DFT results

Q: What does PET-MAD corrected by r2SCAN, by classical dynamics at 300 K give for BeSiO3 (space group Aem2) (temperature: 1200)?
A: The linear thermal expansion coefficient at 300 K from molecular dynamics with a DFT-corrected potential is 7.8 ppm/K.

Q: What does PET-OMat corrected by r2SCAN, by classical dynamics at 300 K give for tetragonal MoO6Pr2 (space group I4_1/acd, no. 142) (temperature: 1600)?
A: The linear thermal expansion coefficient at 300 K from molecular dynamics with a DFT-corrected potential is 11.7 ppm/K.

Q: What does PET-OMat corrected by r2SCAN, by classical dynamics at 300 K give for M′-type samarium tantalate (temperature: 1200)?
A: The linear thermal expansion coefficient at 300 K from molecular dynamics with a DFT-corrected potential is 9.0 ppm/K.

Task: estimate the PET-MAD corrected by r2SCAN, by classical dynamics at 300 K result for BaTa2O6 (barium metatantalate) (space group P-31m, no. 162) (temperature: 1200).
Answer: linear thermal expansion coefficient at 300 K from molecular dynamics with a DFT-corrected potential 6.6 ppm/K